With HSE06//r2SCAN+rVV10, we obtain for a rearranged form of amorphous SiO2 with OH, after adsorbing 0.7 HCl per nm² (1.45 nm² cell) (remark: a rebuilt layer, which a real surface needn't reach; one patch of a glass that a learned potential made) a shift of the vacuum level from the unmodified surface (against the potential deep in the slab) of 0.35 eV. Calculations on the splitting of adsorbed Ir(chd) into adsorbed Ir plus adsorbed chd on iridium (100) (chd: 1,3-cyclohexadiene) with optB88-vdW//rev-vdW-DF2 (remark: this method puts whole depositions too far uphill) yield a reaction energy (each species adsorbed separately) of -0.08 eV. With PBEsol on HSE06 geometries, we obtain for an osmium atom occupying a silicon lattice site (OsSi) in β-N4Si3 (space group P63/m, #176) (charge +2, spin 1, about Cs symmetry, nucleus: N with 2 Si at 1.76 to 1.79 Å and 1 Os at 1.86 Å, 1.86 Å from the atom with the most spin, mean of 2 alike) (remark: the ground state is unsure; the sign means little, as η is near 1) a quadrupole coupling eQVzz/h of ¹⁴N of -1.57 MHz. With r2SCAN molecular dynamics, we obtain for one impact of a neutral 25 eV Xe atom on WSe2 (monolayer) (incidence along the surface normal, lateral distance 0.51 Å to an Se at the top and 1.48 Å to a W 1.7 Å below the top, slab temperature 0 K) (remark: not checked against measurements; one trajectory, not a mean) a number of the slab's bonds left broken (between the atoms that remain, after relaxing) of 2 and a number of new bonds in the slab (between the atoms that remain, after relaxing) of 1. Calculations on Li on Al's site next to S on N's site in wurtzite AlN (space group P63mc) (charge 0, spin 1/2, about Cs symmetry, nucleus: N with 3 Al at 1.89 to 1.90 Å and 1 Li at 2.21 Å, with the most spin) with HSE06 yield an isotropic ¹⁴N hyperfine coupling a of 21.5 MHz, an axial ¹⁴N hyperfine coupling b (A∥ = a + 2b) of 35.2 MHz, a quadrupole coupling eQVzz/h of ¹⁴N of 5.39 MHz, a field-gradient asymmetry η of 0.01, a net spin on the atom (in its Voronoi cell) of 0.743 electrons and a net s spin on the atom (in its PAW sphere) of 0.017 electrons. Calculations on the band of the W-F stretch of F bonded to W (the highest in wavenumber of 3 such; one mode per cell) at the reacting site before the step O-WF5* + H2O → O-WF4(OH)* + HF (earlier: WF6 binds at O-H and loses F as HF) on amorphous InGaZnO4 with 6.9 OH/nm² (in-plane cell area of 1.2 nm²) with PBEsol (remark: one small patch, and a learned potential made the glass) yield a mean length of the stretching bonds of 1.867 Å. Calculations on an O atom (bonded to 3 In and 1 Zn; 3.96 Å from the defect) at interstitial H (charge +1; as a hydroxyl; nearest metals Ga at 2.3 Å, Zn at 2.5 Å, Ga at 2.7 Å, In at 2.7 Å and Ga at 3.0 Å) in In-Ga-Zn oxide (amorphous, 3:2:1 metal atomic ratio) with LAK on r2SCAN geometries (remark: such values missed their lab check; a learned potential made the glass) yield a quadrupole coupling C_Q of ¹⁷O of -2.24 MHz. With rev-vdW-DF2, we obtain for the reaction Al(CH3CH(CH2)CH3)3* → Al(CH3CH(CH2)CH3)2* + CH3CH(CH2)CH3* on Al/Sc-terminated Al3Sc(111) precovered with 15.3 Al per nm² (in-plane cell area 2.03 nm²) (remark: this method missed its lab check on clean surfaces' barriers; the surface itself rearranges; an adsorbed state may be short-lived; the layer rearranges into a higher form than its reference, and a lower one may exist; no saddle, as the path falls straight to the products; the top lies below the separated reactants or products) an energy of the proposed path's top above the adsorbed reactant of -0.09 eV. Calculations on the reaction Al-O + H2O → Al-OH + H-O of one molecule with one Al-O bond in LaAlO3 with an amorphous structure (minimum encountered when sampling such bonds) with PBE0-D3(BJ) on r2SCAN+rVV10 geometries (remark: the same calculation in r2SCAN+rVV10 missed its lab check on reaction energies; a learned potential made the glass; the search is unsure in glasses with a metal; the attacked bond doesn't fully break; the energy may include a settling of the glass) yield a reaction energy (from the free gas and the empty glass, negative if favourable) of -1.66 eV. With PBEsol, we obtain for 6-atom Zn nucleus on a Cu(100) substrate (adsorption only, no surface reaction) (remark: the same calculation in r2SCAN+rVV10 missed its lab check; a larger cell may hold a lower, longer shape) an energy of the heaped or upright form less the flat-lying form of 0.63 eV. With optB86b-vdW on r2SCAN geometries, we obtain for Ca migration by the vacancy mechanism in Os (space group P63/mmc) (on Os's site, paired with a vacancy of Os) (remark: the same calculation in r2SCAN missed its lab check on differences between solutes) an activation energy of diffusion with equilibrium vacancies of 5.45 eV and an activation energy of diffusion at a fixed vacancy concentration of 2.15 eV. With r²SCAN, we obtain for an O atom (bonded to 1 In and 2 Ga; 3.12 Å from the defect) at an O vacancy (charge +2; the missing O was bonded to 3 In and 1 Ga; nearest metals In at 2.3 Å, In at 2.3 Å, Ga at 2.5 Å, In at 2.9 Å and Ga at 3.6 Å) in amorphous InGaO_x (In/Ga = 1/2) (remark: not checked against measurements; a learned potential made the glass; includes a lasting rearrangement of the glass; without the cell's charged background, about 0.2 eV higher per unit of positive charge; with the core hole its sign may differ) an initial-state O 1s binding-energy shift (relative to its element's mean in the defect-free film) of -0.15 eV and an initial-state O 1s binding-energy shift (relative to the same atom without the defect) of 0.23 eV. With r2SCAN on HSE06 geometries, we obtain for a complex of a titanium atom occupying a zirconium lattice site and a hafnium atom occupying a zirconium lattice site (TiZr–HfZr) in m-O2Zr (charge -2, spin 1, about C1 symmetry, nucleus: O with 2 Zr at 1.98 to 2.08 Å and 1 Ti at 2.15 Å, 2.15 Å from the atom with the most spin) (remark: in a test radical the isotropic part was over 25% off the all-electron value) an isotropic ¹⁷O hyperfine coupling a of 0.55 MHz and an axial ¹⁷O hyperfine coupling b (A∥ = a + 2b) of 0.43 MHz. With PBEsol, we obtain for Ba-doped polar orthorhombic ZrO2 (Pca2₁) with Ba on 6.25% of cation sites and charge-compensating vacancies on 3.12% of O sites (ε = 0% (biaxial), (111) film, Zr30Ba2O62 SQS supercell, uniform P reversal, oxygen moving across the cation planes via a Pbcm structure) (remark: the same calculation in r2SCAN+rVV10 missed its lab check; real films switch at far lower fields) an intrinsic coercive field from the path's steepest slope (forward) of 16.5 MV/cm and an intrinsic coercive field from the path's steepest slope (backward) of 14.6 MV/cm. Calculations on a C atom (bonded to H and 2 C) of intact adsorbed pyrrole on pristine p(2×2)-reconstructed Ge(100) with buckled dimers (adsorption density 0.78 nm⁻²) with r2SCAN ΔSCF on r2SCAN+rVV10 geometries (remark: not checked against measurements) yield an initial-state part of the C 1s shift (relative to C bonded to H and 2 C in gaseous pyrrole) of 1.80 eV. With r²SCAN, we obtain for an O atom (bonded to 1 In and 3 Ga; 3.50 Å from the defect) at an O vacancy holding two H (charge +2; as one H on metal and a hydroxyl; the missing O was bonded to 2 Ga and 1 Zn; nearest metals Ga at 1.8 Å, Ga at 1.9 Å, Zn at 2.6 Å, Ga at 2.9 Å and Ga at 3.7 Å) in In-Ga-Zn oxide (amorphous, 1:4:1 metal atomic ratio) (remark: not checked against measurements; a learned potential made the glass; without the cell's charged background, about 0.2 eV higher per unit of positive charge; with the core hole its sign may differ) an initial-state O 1s binding-energy shift (relative to its element's mean in the defect-free film) of 0.15 eV and an initial-state O 1s binding-energy shift (relative to the same atom without the defect) of 0.01 eV. With r²SCAN, we obtain for the F-decorated Σ9 (114)[1-10] symmetric tilt grain boundary in fcc Rh (0.82 at/nm² of solute) (remark: this method missed its lab check) a segregation energy from its most stable site in bulk Rh (negative if bound) (most stable site) of -0.87 eV. Calculations on a 3C-SiC crystal (F-43m) with 3.0×10²¹ selenium atoms per cubic centimeter incorporated on 6.25% of its carbon sites (periodic neutral impurities, r2SCAN lattice of the undoped host, spin-orbit coupling neglected) with LAK on r2SCAN geometries (remark: not checked against measurements) yield a Fermi level above the conduction band edge (undoped host with as many electrons in jellium) of 1.415 eV. Calculations on the cleavage of the Si–Ge bond by aqueous NH2O⁻ in the SiH2(OH)-GeH3 cluster model of SiGe (plus 3 explicit H2O, etchant conc. 1 M, proceeding associatively) with r2SCAN-D4/SMD//B3LYP-D4 (remark: this method missed its lab check; ωB97M-V's barriers for Ge and SiGe are far above those from measured etch rates) yield a Gibbs energy barrier at 25 °C (largest rise from the reactants or any minimum reached first) of 30.9 kJ/mol and a log10 of the Eyring rate per bond in s⁻¹ (25 °C, 1 mol/L of etchant) of 7.4. With r2SCAN+rVV10, we obtain for wurtzite AlN with Mg on 12.5% of the cation sites and Hf on 12.5% of the cation sites, with the dopants filling adjacent basal planes in turn (stress-free, Al36Mg6Hf6N48 cell, uniform polarization reversal through the layered hexagonal structure) (remark: this method missed its lab check; real films switch at far lower fields) an intrinsic coercive field from the path's steepest slope (forward) of 26.1 MV/cm and an intrinsic coercive field from the path's steepest slope (backward) of 26.1 MV/cm. Calculations on a complex of a vacant oxygen site and a silicon atom occupying a hafnium lattice site (VO–SiHf) in ordered Hf0.5Zr0.5O2 (space group Pc, #7) (O site, CN = 2 Hf + 1 Zr, ⟨d⟩ = 2.11 Å, M = 1 μB (q = -1) and 0 μB (q = -2)) with HISS (remark: it has rearranged away from the named sites; the host also self-traps holes; such values missed their lab check) yield a vertical emission energy if radiative (hole capture at charge -2) of 4.47 eV. With harmonic transition-state theory on RPBE//rev-vdW-DF2, we obtain for the reaction HCOOH* → HCOO* + H* on Ru(0001) precovered with 5.9 CO per nm² (1.02 nm² cell) a log10 of the backward rate constant in s⁻¹ (300 °C, per site at unit coverages) of 4.0. With PBEsol on HSE06 geometries, we obtain for a tantalum atom occupying an aluminum lattice site (TaAl) in α-Al2O3 (space group R-3c, #167) (charge -1, spin 3/2, about C3 symmetry, nucleus: Al with 6 O at 1.81 to 1.98 Å, 3.55 Å from the atom with the most spin, mean of 3 alike) (remark: the isotropic part lacks core polarization) an isotropic ²⁷Al hyperfine coupling a of 10.9 MHz and an axial ²⁷Al hyperfine coupling b (A∥ = a + 2b) of 0.57 MHz. With r2SCAN on HSE06 geometries, we obtain for a complex of lithium in an interstitial position and a manganese atom occupying a gallium lattice site (Li_i–Mn_Ga) in hexagonal GaN (charge 0, spin 5/2, about Cs symmetry, nucleus: Ga with 4 N at 1.90 to 2.02 Å and 1 Li at 2.33 Å, 3.42 Å from the atom with the most spin, mean of 2 alike) (remark: the isotropic part lacks core polarization; in a test radical the isotropic part was over 25% off the all-electron value) an isotropic ⁶⁹Ga hyperfine coupling a of 15.5 MHz and an axial ⁶⁹Ga hyperfine coupling b (A∥ = a + 2b) of 0.71 MHz. Calculations on the intermediate in the aqueous cleavage of the Si-C bond of Si(OH)3-CH3 (a cluster model of a low-k organosilicate) by HF (no further explicit waters, etchant at 1 mol/L, associative path; at this point: adduct) with ωB97M-V/SMD//B3LYP-D4 yield a Si-C Wiberg bond order (bond to the leaving group) of 0.78, an intrinsic atomic orbital charge on the central Si of 1.85 e, an intrinsic atomic orbital charge on the leaving C of -0.94 e and a Si-F Wiberg bond order (new bond) of 0.48. Calculations on the reaction Cl* → Cl(g) (desorption of a radical) at a surface In atom on otherwise unpassivated InP(110) surface (adjacent to a bare phosphorus site, in-plane cell area 1.47 nm²) with HSE06-D3(BJ)//r2SCAN+rVV10 (remark: not checked against measurements) yield a desorption energy of 2.45 eV. Calculations on gaseous Ta(C2H5)(CH3)2Cl2 with ωB97X-D3(BJ) yield a dipole moment of 0.45 D. Calculations on a polar o-phase (Pca21) Hf0.5Zr0.5O2 (111) layer between two grounded Ir (111) contacts (6 cation planes thick, ordered alloy, fcc Ir strained to fit the film, abrupt single-domain model, polarization counted from cubic fluorite, with 1/2 O removed and 1/2 N added for each outermost cation at its top interface, polarized toward the top interface) with TASK on r2SCAN+rVV10 geometries (remark: the same calculation in HSE06 missed its lab check) yield an electron barrier (interface that the polarization points away from) of 2.51 eV, an electron barrier (interface that the polarization points toward) of 2.11 eV, a hole barrier (interface that the polarization points away from) of 2.80 eV and a hole barrier (interface that the polarization points toward) of 3.20 eV. Calculations on one N2 molecule in amorphous TiO2 (at one cell's lowest site, centred 2.07 Å from the nearest atom of the undisturbed glass, closest contact N to Ti 2.43 Å) with r2SCAN on r2SCAN+rVV10 geometries (remark: not checked against measurements; a learned potential made the glass) yield a solution energy (from the free gas, negative if bound) of 1.54 eV. Calculations on an adlayer of chd on Al/Ru-terminated RuAl(110) (1.01 nm² cell, chd: 1,3-cyclohexadiene) with RPBE//rev-vdW-DF2 (remark: not checked against measurements) yield a mean adsorption energy per adsorbate (negative if bound) (1.0 per nm²) of -0.72 eV, a mean adsorption energy per adsorbate (negative if bound) (2.0 per nm²) of -0.59 eV, a mean adsorption energy per adsorbate (negative if bound) (3.0 per nm²) of 0.03 eV and a mean adsorption energy per adsorbate (negative if bound) (3.9 per nm²) of 0.49 eV. Calculations on interstitial H near the interfaces of the HfO2/SiO2 stack on Si(110) (1.8 Å into the amorphous SiO2 from interface 1, the upper (110) face of Si against SiO2, bonded to 1 O at charge +1, bonded to 1 Hf + 1 Si at charge -1) with HSE06 (remark: one site in one model; the H stays a proton, with its electrons on the stack's own atoms; its depth differs with its charge; this method missed its lab check) yield an effective correlation energy U (charge 0) of -1.22 eV. With r2SCAN+rVV10//rev-vdW-DF2, we obtain for the reaction CoCp(CO)2* → CoCp(CO)* + CO* on Si-terminated CoSi2(111) precovered with 5.4 CH3 per nm² (in-plane cell area 1.49 nm²) (remark: the same calculation in rev-vdW-DF2 missed its lab check on clean surfaces' barriers; the surface itself rearranges) an activation barrier from the adsorbed reactant of 0.22 eV, an energy of the transition state relative to the gas-phase reactant of -1.03 eV and an energy of the transition state less that on the clean surface, both relative to the gas of -0.37 eV.